Task: estimate the M06-SX result for tetragonal TaNbCo<sub>2</sub>Si<sub>2</sub> (P-4m2, no. 115).
Answer: energy of mixing from NbCoSi and TaCoSi in the F-43m structure -0.222 meV/atom